Simulation summary

The (110) surface of ordered In0.5Ga0.5Bi [C2/m] (slab thickness = 4.3 Å) was studied in r2SCAN (remark: doubtful: it includes the strain energy of another functional's geometry), where its surface energy equals 0.25 J/m2.